Calculated properties

PET-MAD-S 1.6 (machine-learned potential) run on Cs2AgBiBr6 double perovskite, (001) biaxial strain, ε = -2.4% finished: cell volume per atom = 35.3 Å3/atom
RPBE run on B13Ge2 (R-3m, No. 166) finished: theoretical bandgap = 0.00 eV
PET-OMat-S (machine-learned potential) run on Hf2Zr2C3N (R-3m, No. 166), +2.4% equibiaxial strain in (0001), other strain components zero finished: elastic strain energy = 24.01 meV/atom, mean in-plane stress (negative in compression) = 12.21 GPa
DFT (PBEsol) run on ThNi4Al8 (I4/mmm, No. 139) finished: lowest zone-center optical phonon frequency (negative if imaginary) = 94.31 1/cm
PBE+D3(BJ) run on CuZn (R-3m) (remark: doubtful: it includes the strain energy of another functional's geometry) finished: enthalpy of formation = -0.06 eV per atom; vs experiment: CuZn (Pm-3m): formation enthalpy -24.1 kJ/mol (ordered)
DFT (PBEsol) run on L21 LuCu2In, external pressure of 10 GPa finished: average DOS within approximately ±0.2 eV of the Fermi level = 0.324 states/eV per atom, mean Fermi velocity ⟨vF⟩ = 7.021 10⁵ m/s
Tersoff (force field) run on SiGe (Pmma) finished: isotropic shear modulus μ (Hill approximation) = 55.82 GPa, Young's modulus E in the Hill approximation = 137.7 GPa, relative total energy (Cm phase taken as zero) = 0.24 meV/atom
DFT (LDA) run on T-La2CuO4 (I4/mmm) (remark: doubtful: it includes the strain energy of another functional's geometry) finished: enthalpy of formation = -2.82 eV per atom